{"formula": "initially bare Si(100), with buckled dimers (p(2×2)), after adsorbing 1.7 HBr per nm²", "case": "1.18 nm² cell", "xc": "r2SCAN+rVV10", "remark": "this method missed its lab check on level shifts", "HOMO level of the slab relative to vacuum [eV]": -5.47, "LUMO level of the slab relative to vacuum [eV]": -4.75}
{"formula": "amorphous SiO2 surface bearing 4.1 OH groups per nm²", "case": "inhibitor layer of pivalic acid (bound by tBuCOOH + OH* → C5H9O2* + H2O), 0.7 molecules per nm² in a 1.45 nm² surface cell", "xc": "r2SCAN+rVV10", "remark": "one patch of a glass that a learned potential made; the slab has a lower form", "E_HOMO − E_vac of the slab [eV]": -7.57, "slab CBM vs. vacuum [eV]": -1.85}
{"formula": "β-Si3N4(0001) surface with 6.0 OH groups and 6.0 NH groups per nm²", "case": "etch step (*N)2(*NH)Si(OH) + HF(g) + NH3(g) → (*N)(*NH)SiF(OH) + *NH + NH3(g) (HF breaking the Si-N back bond (to *N), with NH3 as the proton's relay), 1.50 nm² slab model", "xc": "r2SCAN+rVV10", "remark": "one edge is a state of the slab's back; the surface is metastable, as it has a lower form", "E_HOMO (slab, before reaction, vs. vacuum) [eV]": -6.62, "lowest unoccupied orbital energy of the initial slab on the absolute vacuum scale [eV]": -1.99, "E_HOMO of the reacted slab (E_vac = 0, any gas product removed) [eV]": -6.40, "lowest unoccupied orbital energy ε_LUMO of the slab relative to E_vac (post-step, any volatile product removed) [eV]": -1.76}